DFT results

When LiMnSn2S6 (C2/m) is calculated with DFT (PBE), the atomic volume is 21.9 Å^3/atom.
We ran DFT (PBE) on Sc<sub>2</sub>Ti<sub>4</sub>Cu<sub>3</sub> (I4/mmm) and found that its atomic volume is 16.8 Å^3/atom.